Computed values

formula; symmetry; case; method; result
Mo-Co compound MoCo3; #59; (100) face, 8.0 Å thin film; optPBE-vdW; net magnetic moment 0.46 μB per atom
SnPb6PTe6; #1; long dopant–dopant distance; GGA-PBEsol; "calculated widest gap near the Fermi level 0.268 eV; calculated gap between filled and empty levels 0.000 eV"
MnRaTeO6; #149; neutral xenon at an interstitial site, 27 atoms per supercell; GGA-PBEsol; "net spin moment of the cell 9 μB; largest spin moment on one atom 2.438 μB"
AgBi3S5; C2/m; Cd substituting for Bi (site 1 of 3), 1 in 18; r²SCAN; "lattice constant a 13.46 Å; lattice constant b 4.021 Å; lattice constant c 16.53 Å; mean distance from the doped site to its 6 nearest neighbours 2.761 Å; change in volume per atom -1.455 %"